First-principles data

HSE06-D3(BJ)//r²SCAN+rVV10 predicts that the reaction O-H* + In(acac)3 → O-In(acac)2* + Hacac (first ligand exchange) on hydroxylated rutile SnO2(110), with 4.7 terminal OH and 4.7 bridging OH per nm² (1.29 nm² cell) (remark: not checked against measurements; sensitive to the slab's thickness) has an adsorption energy before reaction (negative if bound) of -1.57 eV, a reaction energy (from the separated reactants to the separated products) of -0.76 eV, a reaction energy (from the separated reactants to the separated products, at the best site found) of -1.04 eV, a reaction energy (from the separated reactants to the adsorbed products, before desorption) of -1.47 eV and a desorption energy of the gaseous product of 0.71 eV. RPBE//rev-vdW-DF2 gives SiH3 adsorbed on the Si-terminated Mo3Si(110) surface pre-covered by 5.9 O nm⁻² (in-plane cell area 1.35 nm²) (remark: the same calculation in rev-vdW-DF2 missed its lab check on clean surfaces) a formation energy (against SiH4(g) and H2(g)) of -0.55 eV and a change in adsorption energy from the clean surface (positive if weaker) of 0.13 eV.